Computed values

We ran r2SCAN-D4//ωB97X-D3(BJ) on the gas-phase dissociation Cr(CO)5 → Cr(CO)4 + CO (remark: not checked against measurements) and found that its bond dissociation energy (BDE) at 0 K is 1.86 eV.